First-principles data

rubidium niobate in P4mm | r2SCAN | density: 4.64 g/cm³ | energy above competing phases: 19 meV/atom | cohesive energy: 5.85 eV/atom
Co₄FeY in F4̄3m | revTPSS | density: 8.05 g/cm³ | states at Fermi level: 0.87 per eV per atom
Ga₂BaGeTe₅ in P1̄ | r2SCAN | density: 5.07 g/cm³ | energy above competing phases: 26 meV/atom | cohesive energy: 3.28 eV/atom | states at Fermi level: 0.01 per eV per atom
NbLaSe₄ in P1̄ | r2SCAN+rVV10 | density: 6.40 g/cm³ | energy above competing phases: 71 meV/atom | cohesive energy: 5.09 eV/atom | states at Fermi level: 0.27 per eV per atom
Co₃AsP in Fd3̄m | r2SCAN+rVV10 | density: 6.98 g/cm³ | energy above competing phases: 223 meV/atom | cohesive energy: 4.46 eV/atom | states at Fermi level: 0.40 per eV per atom
Bi2MnSnS6 in P21/c | r2SCAN+rVV10 | density: 5.88 g/cm³ | energy above competing phases: 20 meV/atom | cohesive energy: 3.63 eV/atom
B6Se in R-3m | r2SCAN | density: 3.59 g/cm³ | energy above competing phases: 9 meV/atom | cohesive energy: 5.77 eV/atom
FeZr₃B₄ in Pmmm | r2SCAN | density: 6.47 g/cm³ | energy above competing phases: 73 meV/atom | cohesive energy: 6.57 eV/atom | states at Fermi level: 0.39 per eV per atom
In₃LaO₆ in P2₁/c | r2SCAN | density: 6.98 g/cm³ | energy above competing phases: 22 meV/atom | cohesive energy: 5.12 eV/atom
HfCoS₃ in R3̄ | r2SCAN+rVV10 | density: 5.88 g/cm³ | energy above competing phases: 105 meV/atom | cohesive energy: 5.36 eV/atom
Ba₂GeSiP₄ in Fddd | r2SCAN | density: 4.00 g/cm³ | cohesive energy: 3.99 eV/atom
Cu₂ZnMnAs₂O₈ in C2/m | r2SCAN+U | density: 5.47 g/cm³
MnNS in C2/m | r2SCAN+rVV10 | density: 2.55 g/cm³ | energy above competing phases: 73 meV/atom | cohesive energy: 4.46 eV/atom
Be9BO9N in Cm | r2SCAN | density: 3.07 g/cm³ | energy above competing phases: 59 meV/atom | cohesive energy: 6.30 eV/atom
FeLuBC in Pmc2₁ | r2SCAN | density: 8.61 g/cm³ | cohesive energy: 6.02 eV/atom | states at Fermi level: 0.178 per eV per atom
Fe₃Mg₂BiO₉ in P6₃22 | r2SCAN+U | density: 5.55 g/cm³ | energy above competing phases: 31 meV/atom